Within r²SCAN, tetragonal Ni2FeTl (No. 129) is found to have a ρ of 10.02 g/cm³, an energy above the lowest-energy combination of other phases of 239 meV atom⁻¹, a cohesive energy of the solid of 3.87 eV/atom and a density of states at the Fermi energy of 0.70 per eV per atom.

orthorhombic CsBaTa3Ru8In2Sn5 (No. 25) was studied in r2SCAN+rVV10, where its ρ equals 8.89 g/cm³, its energy above the lowest-energy combination of other phases equals 67 meV atom⁻¹, its cohesive energy of the solid equals 5.56 eV/atom and its density of states at the Fermi energy equals 0.21 per eV per atom.

tetragonal CaTi4Sn3O12 (No. 107) was studied in r²SCAN, where its ρ equals 4.95 g/cm³, its energy above the lowest-energy combination of other phases equals 62 meV atom⁻¹ and its cohesive energy of the solid equals 5.95 eV/atom.

trigonal Li2AgIn4Rh5F30 (No. 147) was studied in r²SCAN, where its ρ equals 5.12 g/cm³ and its cohesive energy of the solid equals 3.91 eV/atom.

CsCu6O8 (Cmmm) was studied in r²SCAN, where its ρ equals 4.83 g/cm³, its energy above the lowest-energy combination of other phases equals 15 meV atom⁻¹, its cohesive energy of the solid equals 3.93 eV/atom and its density of states at the Fermi energy equals 0.29 per eV per atom.

Within PBEsol, trigonal Rh2In3 (No. 164) is found to have a ρ of 9.69 g/cm³, an energy above the lowest-energy combination of other phases of 28 meV atom⁻¹ and a density of states at the Fermi energy of 0.67 per eV per atom.

Within r²SCAN, LiCo2Ni2 (I4/mmm) is found to have a ρ of 7.27 g/cm³, an energy above the lowest-energy combination of other phases of 83 meV atom⁻¹, a cohesive energy of the solid of 4.00 eV/atom and a density of states at the Fermi energy of 0.85 per eV per atom.

Within r2SCAN+rVV10, tetragonal VF5 (No. 79) is found to have a ρ of 3.15 g/cm³, an energy above the lowest-energy combination of other phases of 27 meV atom⁻¹ and a cohesive energy of the solid of 4.48 eV/atom.

monoclinic Ba2SrIrO6 (No. 12) was studied in r²SCAN, where its ρ equals 6.89 g/cm³, its energy above the lowest-energy combination of other phases equals -57 meV atom⁻¹ and its cohesive energy of the solid equals 5.32 eV/atom.

YCuO2 (Pmmn) was studied in r2SCAN+U, where its ρ equals 5.77 g/cm³ and its energy above the lowest-energy combination of other phases equals 157 meV atom⁻¹.

MgIn2Te3 (R3m) was studied in r2SCAN+rVV10, where its ρ equals 5.53 g/cm³, its energy above the lowest-energy combination of other phases equals 107 meV atom⁻¹, its cohesive energy of the solid equals 2.97 eV/atom and its density of states at the Fermi energy equals 0.24 per eV per atom.

Within r²SCAN, Tl3Ni6S8 (Amm2) is found to have a ρ of 5.48 g/cm³, an energy above the lowest-energy combination of other phases of 34 meV atom⁻¹, a cohesive energy of the solid of 3.83 eV/atom and a density of states at the Fermi energy of 0.46 per eV per atom.

Within r²SCAN, tetragonal Si2BP (No. 122) is found to have a ρ of 2.68 g/cm³, an energy above the lowest-energy combination of other phases of 36 meV atom⁻¹ and a cohesive energy of the solid of 4.93 eV/atom.

Within LAK, monoclinic Ba8Ca8Mg7SiP16 (No. 6) is found to have a ρ of 3.27 g/cm³, an energy above the lowest-energy combination of other phases of 62 meV atom⁻¹ and a density of states at the Fermi energy of 0.15 per eV per atom.

rhombohedral InAlO3 (No. 160) was studied in r²SCAN, where its ρ equals 5.80 g/cm³, its energy above the lowest-energy combination of other phases equals 45 meV atom⁻¹ and its cohesive energy of the solid equals 5.44 eV/atom.

Within r²SCAN, tetragonal Zr5Ge4 (No. 83) is found to have a ρ of 6.57 g/cm³, a cohesive energy of the solid of 5.59 eV/atom and a density of states at the Fermi energy of 0.423 per eV per atom.